DFT results

| Crystal | Case | Theory | q_IAO(central Nb) [e] | IAO charge on the leaving O [e] |
|---|---|---|---|---|
| fourth transition state in the aqueous cleavage of the Nb-O bond of NbO(OH)2-ONbO(OH)2 (a cluster model of Nb2O5) by HF2⁻ | 3 further explicit waters, etchant at 1 mol/L, a path on which the metal first binds the new group; at this point: Nb-O breaks | ωB97M-V/SMD//B3LYP-D4 | 1.90 | -0.83 |